According to harmonic transition-state theory on optB88-vdW//rev-vdW-DF2, the reaction MoCl5* → MoCl4* + Cl* on Si-terminated tetragonal MoSi2(112) (remark: the same calculation in rev-vdW-DF2 missed its lab check on barriers) has a log10 of the forward rate constant in s⁻¹ (200 °C) of 12.9, a log10 of the forward rate constant in s⁻¹ (300 °C) of 12.9, a log10 of the forward rate constant in s⁻¹ (400 °C) of 13.0, a log10 of the backward rate constant in s⁻¹ (300 °C, per site at unit coverages) of 6.7 and a log10 of the reaction probability per collision from the gas (300 °C) of 0.0. At the harmonic transition-state theory on r2SCAN+rVV10//rev-vdW-DF2 level, the reaction Ru(dmbd)(CO)3* → Ru(CO)3* + dmbd* on Ru(10-11) (dmbd: 2,3-dimethylbutadiene) (remark: the same calculation in rev-vdW-DF2 missed its lab check on barriers; it probably has a faster way to split; only an estimate, as no saddle converged) shows a log10 of the forward rate constant in s⁻¹ (200 °C) of 8.0, a log10 of the forward rate constant in s⁻¹ (300 °C) of 9.1, a log10 of the forward rate constant in s⁻¹ (400 °C) of 10.0 and a log10 of the reaction probability per collision from the gas (300 °C) of 0.0. At the harmonic transition-state theory on optB88-vdW//rev-vdW-DF2 level, the reaction AlH2(Me-amd)* → AlH2* + Me-amd* on Al/Sc-terminated Al3Sc(111) (Me-amd: N,N'-dimethylacetamidinate) (remark: the same calculation in rev-vdW-DF2 missed its lab check on barriers; DFT didn't follow the whole path) shows a log10 of the forward rate constant in s⁻¹ (200 °C) of 11.4, a log10 of the forward rate constant in s⁻¹ (300 °C) of 12.1, a log10 of the forward rate constant in s⁻¹ (400 °C) of 12.5, a log10 of the backward rate constant in s⁻¹ (300 °C, per site at unit coverages) of 7.3 and a log10 of the reaction probability per collision from the gas (300 °C) of 0.0. At the harmonic transition-state theory on rev-vdW-DF2 level, the reaction cyclo[C(CHCH)CCCHCHCH]* + O* → cyclo[C(CHC)CCCHCHCH]* + OH* on Mo(321) (remark: this method missed its lab check on barriers) shows a log10 of the forward rate constant in s⁻¹ (200 °C, per site at unit coverages) of 2.5, a log10 of the forward rate constant in s⁻¹ (300 °C, per site at unit coverages) of 4.4, a log10 of the forward rate constant in s⁻¹ (400 °C, per site at unit coverages) of 5.7 and a log10 of the backward rate constant in s⁻¹ (300 °C, per site at unit coverages) of 6.6. According to harmonic transition-state theory on rev-vdW-DF2, ring cleavage of surface-bound cyclo[C(CHC)CCHCHCH] to give the open-chain species CCHCHCHCCHC* on Rh(211) (remark: this method missed its lab check on barriers) has a log10 of the forward rate constant in s⁻¹ (200 °C) of 3.7, a log10 of the forward rate constant in s⁻¹ (300 °C) of 5.4, a log10 of the forward rate constant in s⁻¹ (400 °C) of 6.6 and a log10 of the backward rate constant in s⁻¹ (300 °C) of 3.2. At the harmonic transition-state theory on optB88-vdW//rev-vdW-DF2 level, the reaction Ir(Me-amd)(CO)2* + O* → Ir(Me-amd)(CO)* + CO2* on Ir(111) (Me-amd: N,N'-dimethylacetamidinate) (remark: the same calculation in rev-vdW-DF2 missed its lab check on barriers) shows a log10 of the forward rate constant in s⁻¹ (200 °C, per site at unit coverages) of -3.4, a log10 of the forward rate constant in s⁻¹ (300 °C, per site at unit coverages) of -0.7, a log10 of the forward rate constant in s⁻¹ (400 °C, per site at unit coverages) of 1.2 and a log10 of the backward rate constant in s⁻¹ (300 °C, per site at unit coverages) of 3.1. According to harmonic transition-state theory on optB88-vdW//rev-vdW-DF2, CH2C(O)CHC(CH)O* → CH2C(O)CHC(C)O* + H* on Co(0001) (remark: the same calculation in rev-vdW-DF2 missed its lab check on barriers) has a log10 of the forward rate constant in s⁻¹ (200 °C) of 7.1, a log10 of the forward rate constant in s⁻¹ (300 °C) of 8.2, a log10 of the forward rate constant in s⁻¹ (400 °C) of 9.0 and a log10 of the backward rate constant in s⁻¹ (300 °C, per site at unit coverages) of 8.6. At the harmonic transition-state theory on optB88-vdW//rev-vdW-DF2 level, the surface reaction SiH(CH3)2_ads → SiHCH3_ads + CH3_ads over Ni(111) (remark: the same calculation in rev-vdW-DF2 missed its lab check on barriers) shows a log10 of the forward rate constant in s⁻¹ (200 °C) of 5.3, a log10 of the forward rate constant in s⁻¹ (300 °C) of 6.5, a log10 of the forward rate constant in s⁻¹ (400 °C) of 7.3 and a log10 of the backward rate constant in s⁻¹ (300 °C, per site at unit coverages) of 7.4. At the harmonic transition-state theory on rev-vdW-DF2 level, the reaction Co(CH3CH(CH2)CH3)(tmeda)Cl* → Co(tmeda)Cl* + CH3CH(CH2)CH3* on Al/Co-terminated CoAl(110) (tmeda: tetramethylethylenediamine) (remark: this method missed its lab check on barriers; a bond is so stretched that an adsorbate may be little more than its pieces; the barrier may be far too high, as the path may not begin at the reactant's lowest pose) shows a log10 of the forward rate constant in s⁻¹ (200 °C) of 5.0, a log10 of the forward rate constant in s⁻¹ (300 °C) of 6.4 and a log10 of the forward rate constant in s⁻¹ (400 °C) of 7.3. According to harmonic transition-state theory on r2SCAN+rVV10//rev-vdW-DF2, the reaction cyclo[CH(Si)CHCHCHCH]* → (Cp)* + Si* on Ru/Si-terminated CsCl-type RuSi(110) (remark: the same calculation in rev-vdW-DF2 missed its lab check on barriers) has a log10 of the forward rate constant in s⁻¹ (200 °C) of 7.1, a log10 of the forward rate constant in s⁻¹ (300 °C) of 8.1, a log10 of the forward rate constant in s⁻¹ (400 °C) of 8.9 and a log10 of the backward rate constant in s⁻¹ (300 °C, per site at unit coverages) of 11.1. At the harmonic transition-state theory on RPBE//rev-vdW-DF2 level, WOCl4* + SiCl3* → WOCl3* + SiCl4* on tetragonal WSi2(112) (Si termination) (remark: a lower path, on which other bonds change too, may exist; the barrier may be far too high, as the path may not begin at the reactant's lowest pose; further bonds break past the saddle) shows a log10 of the forward rate constant in s⁻¹ (200 °C, per site at unit coverages) of -19.2, a log10 of the forward rate constant in s⁻¹ (300 °C, per site at unit coverages) of -13.7 and a log10 of the forward rate constant in s⁻¹ (400 °C, per site at unit coverages) of -9.7. At the harmonic transition-state theory on optB88-vdW//rev-vdW-DF2 level, the decomposition of NH2* into NH* and H* over Ni/Si-terminated NiSi(010) (lattice constants ordered b < a < c) (remark: the same calculation in rev-vdW-DF2 missed its lab check on barriers) shows a log10 of the forward rate constant in s⁻¹ (200 °C) of 3.6, a log10 of the forward rate constant in s⁻¹ (300 °C) of 5.3, a log10 of the forward rate constant in s⁻¹ (400 °C) of 6.5 and a log10 of the backward rate constant in s⁻¹ (300 °C, per site at unit coverages) of 1.4.